{"compound": "CsMgBi", "space_group": "#62", "system": "(010) surface", "method": "r²SCAN+rVV10", "specific surface energy [J m⁻²]": 0.37}
{"compound": "Al2VO4", "space_group": "Imma", "system": "(011) surface", "method": "DFT-r2SCAN", "remark": "perhaps lowered by a distortion", "specific surface energy [J m⁻²]": 0.98}
{"compound": "YZn2", "space_group": "#74", "system": "(010) surface", "method": "DFT-r2SCAN", "specific surface energy [J m⁻²]": 1.35}
{"compound": "MgMnN2", "space_group": "#122", "system": "(110) surface", "method": "DFT-r2SCAN", "specific surface energy [J m⁻²]": 1.45}
{"compound": "NaNi2AlO6", "space_group": "C2/m", "system": "(001) surface, no spin", "method": "r²SCAN+U+rVV10", "remark": "may be polar", "specific surface energy [J m⁻²]": 1.21}
{"compound": "KThCuPo3", "space_group": "Cmcm", "system": "(011) surface", "method": "r²SCAN+rVV10", "specific surface energy [J m⁻²]": 0.42}
{"compound": "Al2V4O9", "space_group": "#165", "system": "(0001) surface", "method": "DFT-r2SCAN", "specific surface energy [J m⁻²]": 1.59}
{"compound": "Ti3TaOs5Ge", "space_group": "P21/m", "system": "(10-2) surface", "method": "DFT-r2SCAN", "specific surface energy [J m⁻²]": 2.85}
{"compound": "Ir5Sn7", "space_group": "#107", "system": "(001) surface", "method": "DFT-r2SCAN", "specific surface energy [J m⁻²]": 1.15}
{"compound": "Cs2HgCd2Te4", "space_group": "#72", "system": "(001) surface", "method": "r²SCAN+rVV10", "remark": "may be polar", "specific surface energy [J m⁻²]": 0.65}
{"compound": "Fe3Al13", "space_group": "#161", "system": "(10-10) surface, nonmagnetic calculation", "method": "DFT-r2SCAN", "specific surface energy [J m⁻²]": 1.46}
{"compound": "NpV2O6", "space_group": "C2/m", "system": "(20-1) surface", "method": "DFT-r2SCAN", "specific surface energy [J m⁻²]": 0.59}
{"compound": "Zr2Cu3", "space_group": "#139", "system": "(110) surface", "method": "DFT-r2SCAN", "specific surface energy [J m⁻²]": 1.63}
{"compound": "rutile HfO2", "system": "(110) surface", "method": "DFT-r2SCAN", "specific surface energy [J m⁻²]": 1.26}
{"compound": "CdBeTe2", "space_group": "#122", "system": "(103) surface", "method": "r²SCAN+rVV10", "specific surface energy [J m⁻²]": 0.59}
{"compound": "Fe5SiB2", "space_group": "#140", "system": "(001) surface", "method": "DFT-r2SCAN", "specific surface energy [J m⁻²]": 2.30}